Computed values

Crystal  Symmetry  Method  Result
GaSnS2  I4/mcm  DFT (r2SCAN)  reflection dip wavelength λ_dip 450 nm; reflectance at the local minimum of the reflection spectrum 23 %
Cs3Tl3CdBr8  R-3m  r²SCAN+rVV10  mean energy of the filled cadmium 4d states measured from the valence band edge -7.26 eV; number of electrons in occupied 4p states per Br atom 5.6; mean energy of the filled bromine 4p states measured from the valence band edge -1.36 eV
K2MnCrCl6  I4/m  r²SCAN+U+rVV10 shifted to the HSE06 gap  refractive index at 589 nm (E ⊥ c) 1.77; nc(589 nm) 1.75
C12H17NO5S  P-1  r²SCAN+rVV10  NN H–O separation 1.01 Å; NN H–N separation 1.02 Å; NN C–H separation 1.08 Å; NN C–O separation 1.21 Å; smallest carbon–carbon separation d_min 1.38 Å; NN O–S separation 1.45 Å